Calculated properties

1. non-crystalline In–Ga–Zn oxide with [In]:[Ga]:[Zn] = 2:1:1, In atom (bonded to 6 O; to 7 O without the defect; 3.62 Å from the defect) at an O vacancy (charge +2; the missing O was bonded to 3 In and 1 Zn; nearest metals In at 2.2 Å, In at 2.2 Å, In at 2.4 Å, Zn at 2.9 Å and In at 3.6 Å): r2SCAN meta-GGA (remark: such values missed their lab check, which had only other elements; a learned potential made the glass; includes a lasting rearrangement of the glass; the sign means little, as η is near 1) ¹¹⁵In quadrupolar coupling constant C_Q 178 MHz, η (EFG) 0.99
2. hydroxylated (111) surface of bixbyite In2O3 with a bridging OH density of 3.4 nm⁻², band of the bend of OH bonded to three In (the higher in wavenumber of 2 such; one mode per cell) at the reacting site after the step O-H* + HfCl4 → O-HfCl3* + HCl, lateral cell size 1.8 nm²: r²SCAN+rVV10 (remark: not checked against measurements; the product may have lower forms) absolute IR intensity A per cell (E-field perpendicular to the surface) 0.9 km/mol
3. gas-phase reaction SiBr3Cl → SiBr3 + Cl: CCSD(T)//PBE0-D3(BJ) (remark: not checked against measurements) ΔH_298K of reaction 435.5 kJ/mol
4. hydroxylated α-Al2O3(0001), with 15.3 bridging OH per nm², reaction O-H* + O-SiH3* → (O)2SiH2* + H2 (later ligand exchange; following O-H* + SiH3(NiPr2) → O-SiH3* + HNiPr2; the grafted Si is bonded to one O of the surface), 1.37 nm² cell: rev-vdW-DF2//r²SCAN+rVV10 (remark: r2SCAN+rVV10 missed its lab check on barriers) activation energy 1.34 eV, energy barrier of the reverse surface reaction, from adsorbed products 1.71 eV
5. the gas-phase dissociation TaBr⁻ → Ta⁻ + Br: ωB97M-V//ωB97X-D3(BJ) (remark: not checked against measurements; includes a large, rough spin-orbit shift; an atom's spin-orbit lowering may be too small) 0 K dissociation energy 4.99 eV
6. amorphous indium gallium oxide with an atomic In:Ga ratio of 3:1, In atom (bonded to 6 O; 2.96 Å from the defect) at interstitial H (charge -1; as H on metal; nearest metals In at 1.7 Å, Ga at 2.3 Å, In at 3.0 Å, Ga at 3.2 Å and Ga at 3.2 Å): r2SCAN meta-GGA (remark: such values missed their lab check, which had only other elements; a learned potential made the glass; the structure isn't a minimum in HSE06; usually not the lowest form at this charge; includes a lasting rearrangement of the glass) ¹¹⁵In quadrupolar coupling constant C_Q 338 MHz, η (EFG) 0.84
7. bcc W(110) / Si-terminated fluorite NiSi2(111) junction, sequence from the lowest layer up, 15:8 near-coincidence of surface cells, strains within 2%, 5° rotation between one crystal's close-packed rows and the next's: DFT (PBEsol) (remark: the same calculation in r2SCAN missed its lab check; an idealized interface) work of adhesion between lower W and upper NiSi2 3.48 J m-2
8. CH3C(C)N(a) → CH3CC(a) + N(a) on NiAl(110)-Al/Ni: rev-vdW-DF2 C-N bond length in the transition state (breaking bond) 2.08 Å, magnitude of the imaginary frequency at the transition state in the rigid-slab approximation 413 cm-1, q_Bader(ads) at the TS -2.45 e, zero-point energy correction to the forward activation energy -0.08 eV
9. InGaZnO4 (amorphous, quench rate = 270 K/ps), Ga atom (bonded to 4 O; 3.74 Å from the defect) at interstitial H (charge -1; as H on metal; nearest metals Zn at 1.6 Å, Zn at 1.8 Å, In at 2.7 Å, Zn at 3.2 Å and Zn at 3.6 Å): r2SCAN meta-GGA (remark: not checked against measurements; a learned potential made the glass; the structure isn't a minimum in HSE06; usually not the lowest form at this charge; without the cell's charged background, about 0.2 eV higher per unit of positive charge; with the core hole its sign may differ) initial-state Ga 1s binding energy relative to the average for gallium in the defect-free film -0.05 eV, initial-state chemical shift of the Ga 1s XPS binding energy from the same atom's defect-free value -0.04 eV
10. Mo(NMe2)4 adsorbed on amorphous SiO2 with 4.1 OH per nm², intact molecule, surface coverage 0.69 nm^-2: HSE06-D3//r²SCAN+rVV10 (remark: the same calculation in r2SCAN+rVV10 missed its lab check; one small patch, and a learned potential made the glass; the surface is metastable, as it has a lower form; at best metastable, as a reacted form is lower in r2SCAN+rVV10) adsorbate binding energy Eb (more negative = stronger binding) -1.41 eV
11. RuTi (space group #221), substitutional Cu impurity at the Ti site: PBEsol on r²SCAN geometries (remark: not checked against measurements; may not be converged with the cell's size) heat of solution of copper (references: bulk Cu and bulk Ti) 1.78 eV
12. Y–Ti co-doped polar o-phase HfO2 (Pca2_1) with Y on 12.5% and Ti on 6.25% of cation sites, compensated by vacancies on 3.12% of O sites, zero external stress, random alloy modelled by one Hf26Y4Ti2O62 SQS: r²SCAN+rVV10 (remark: the polar phase is strongly distorted) effective coordination number around O 3.3, d_mean(O), bond length 2.125 Å